rhombohedral Sr$_{2}$Pd$_{3}$In [R-3m, #166] (lattice parameters set to Ca$_{2}$Pd$_{3}$In values) was studied in HSE06 (remark: without LO-TO splitting), where its top optical phonon equals 235 cm⁻¹. ClK₂ORb [P4/mbm] was studied in PBEsol+D3(BJ), where its calculated band gap equals 1.06 eV. Within r2SCAN, orthorhombic TiRh$_{2}$Zn [Pmmm, #47] is found to have a volume of 13.9 Å³ per atom. Within r2SCAN, orthorhombic AgScSnS$_{4}$ [Imma, #74] is found to have a hole mass (harmonic mean over directions) of 0.606 m_e. rhombohedral PdPbF$_{6}$ [R-3, #148] (+2% (0001) biaxial strain, out-of-plane dimension fixed) was studied in r2SCAN, where its mean distance to the nearest neighbour equals 1.987 Å, its shortest distance from Pb to its first shell of neighbours equals 2.458 Å and its longest distance from Pb to its first shell of neighbours equals 2.458 Å. Within HSE06, trigonal MgYAu$_{2}$Cd$_{2}$ [P-3m1, #164] (+1.5% equibiaxial strain in (0001)) is found to have a volume of 21.8 Å³ per atom. cubic Cs$_{3}$SeO$_{4}$H [P-43m, #215] was studied in MACE-MPA-0 (machine-learned potential), where its bulk modulus equals 19 GPa. orthorhombic BaCa$_{2}$Zn$_{2}$ [Cmmm, #65] was studied in HISS (remark: without LO-TO splitting), where its top optical phonon equals 174 cm⁻¹. rhombohedral Hg$_{4}$S$_{2}$SeTe [R3m, #160] was studied in PBEsol (remark: without LO-TO splitting), where its top optical phonon equals 267 cm⁻¹. Within rVV10, monoclinic TlCdFBr$_{2}$ [P2$_{1}$/m, #11] (+1% equibiaxial strain in (001)) is found to have a volume of 27.4 Å³ per atom. Within HSE06, orthorhombic TaAu [Pmmn, #59] is found to have a calculated band gap of 0.00 eV. Within N12, NbIrCo2 [P4/mmm] (+1.6% biaxial strain in the (110) plane) is found to have a density of states within about 0.2 eV of the Fermi level of 0.849 states/eV per atom, a mean Fermi velocity of 3.104 10⁵ m/s, a Drude plasma energy (mean over directions) of 4.646 eV, a resistivity times mean free path, ρλ (mean over directions) of 9.787 10⁻¹⁶ Ω m², an energy relative to the unstrained cell of 9.400 meV/atom and a mean in-plane stress, positive in tension of 7.950 GPa. Within AM05, trigonal Pt$_{3}$Ag$_{2}$ [P-3m1, #164] is found to have a calculated band gap of 0.00 eV. TiNbGe [I4/mmm] (on the lattice of TiVGe) was studied in PET-OMat-S (machine-learned potential), where its lowest optical phonon at the zone centre (negative if imaginary) equals 112.8 cm⁻¹. orthorhombic In$_{4}$GaAs$_{5}$ [Imm2, #44] was studied in PET-OMat-S (machine-learned potential), where its shear modulus (Hill average) equals 27.07 GPa, its Young's modulus (Hill average) equals 68.82 GPa, its Poisson's ratio (Hill average) equals 0.271, its Vickers hardness (empirical estimate) equals 4.088 GPa, its longitudinal speed of sound in a polycrystal equals 4.041 km/s and its transverse speed of sound in a polycrystal equals 2.264 km/s. Cs2SnBrI3 [Immm] was studied in PBEsol, where its hole mass (harmonic mean over directions) equals 0.114 m_e, its shear modulus (Hill average) equals 5.24 GPa, its Young's modulus (Hill average) equals 13.95 GPa, its Poisson's ratio (Hill average) equals 0.332 and its longitudinal speed of sound in a polycrystal equals 2.218 km/s. triclinic Lu$_{2}$Nb$_{2}$S$_{3}$O$_{5}$ [P1, #1] was studied in r2SCAN (remark: doubtful: the cell and its end members may not have kept one structure), where its energy of mixing from LuNbO4 and LuNbS4 in the C2/c structure equals 117.6 meV/atom. Within r2SCAN, orthorhombic Y$_{2}$ScIn$_{2}$ [Immm, #71] is found to have a density of states within about 0.2 eV of the Fermi level of 0.970 states/eV per atom, a Drude plasma energy (mean over directions) of 2.352 eV and a resistivity times mean free path, ρλ (mean over directions) of 24.16 10⁻¹⁶ Ω m². Within HSE06, In5AlAs6 [P3m1] is found to have an energy of formation of -0.38 eV per atom. tetragonal KLi$_{2}$SbS$_{4}$ [I-42m, #121] was studied in r2SCAN+D4, where its mean electron mass equals 0.71 electron masses. Within HSE06, monoclinic KIBr [C2/m, #12] is found to have an energy of formation of -1.28 eV per atom. Within LDA+U, cubic BTaO$_{4}$ [F-43m, #216] is found to have a bulk modulus of 148 GPa. GaAlBAs3 [P3m1] was studied in PET-OMat-S (machine-learned potential), where its bulk modulus equals 75 GPa. Within PBEsol, rhombohedral AlBN$_{2}$ [R3m, #160] (+1% equibiaxial strain in (0001)) (remark: without LO-TO splitting) is found to have a top optical phonon of 1019 cm⁻¹.